Y6NiSn2 (P-62m) | PBEsol | lattice parameter a 8.553 Å | c 3.697 Å
Mo3SnS7Te (P3m1), V substituting for Mo (site 1 of 3), 1 in 9 | LDA (remark: doubtful: it includes the strain energy of another functional's geometry) | substitutional energy -0.22 eV
In3AlP4 (R-3m) | PET-OMAD-S (machine-learned potential) | ΔE_f -0.09 eV atom⁻¹
MoSSe (R3m, no. 160), two-dimensional crystal, 2L | HSE06+D3 | energy of cleavage 0.36 J/m²
MnFe2PdNi2, (110)-cut slab, ~7 Å thick, outermost Mn replaced by Co | PBEsol | total magnetic moment per atom 1.67 μ_B/atom
Ca5Pd4Au (P4/mmm, no. 123), (110) surface plane, 9.9 Å slab | HSE06 (remark: doubtful: it includes the strain energy of another functional's geometry) | surface formation energy 0.69 J/m²
Zr6AlAs2 (P-62m, no. 189) | PBEsol | V/N 19.8 Å³/atom
Li2TlMnBr6 (P-1, no. 2), (100) surface plane, 5.2 Å slab | r2SCAN | total magnetic moment per atom 0.40 μ_B/atom
1T-NbS2 | LDA+SOC | mean density of states in a window of roughly ±0.4 eV centred on E_F 0.532 states/eV per atom
TiSi2C3 (Imm2, no. 44), (010) surface plane, 9.6 Å slab | BLYP | E_vac − E_VBM 5.06 eV
WMoSSe3 (P2_1/m, no. 11), two-dimensional crystal, number of layers: 1 | rVV10 | energy of cleavage 0.46 J/m²
AgInBi (Immm, no. 71), (100) surface plane, 8.3 Å slab | PBEsol | surface formation energy 0.68 J/m²